Simulation summary

compound  space group  system  functional  remark  result
additional sodium atom in the amorphous GeO₂ matrix  -  charge +1, Fermi level at mid-gap, mean over cells' lowest sites  PBEsol on r²SCAN geometries  not checked against measurements; a learned potential made the glass  formation energy in the Na-rich limit (bulk Na reference) -3.21 eV; solution energy relative to a free Na atom -4.36 eV
tetragonal TiAlN₂  I4₁/amd  bound H–vacancy pair, with the vacancy on the N site,, H next to 3 Ti and 3 Al, including the vacancy's formation, H taken from H2 gas, removed N referred to the pure element  RPBE on rescaled r²SCAN geometries  not checked against measurements  energy of solution ΔE_sol (ZPE not included) 3.27 eV; dissolution energy with r2SCAN zero-point correction 3.30 eV